We ran r2SCAN meta-GGA on substitutional Si on Mo sites at the MoSi2(110)/TiN(111) interface (tetragonal MoSi2, N-terminated TiN) (antisite coverage of 1 per 0.71 nm², lattice matching 4:9 (surface cells), θ = 0.1°, ε(TiN) = 0.9%, 0.6%) (remark: not checked against measurements; an idealized interface, with no sites tried inside the TiN; the fracture surfaces are metastable) and found that its free-surface segregation energy of an antisite atom from a substitutional site in bulk MoSi2 to the MoSi2 fracture surface (negative if bound) is -7.62 eV.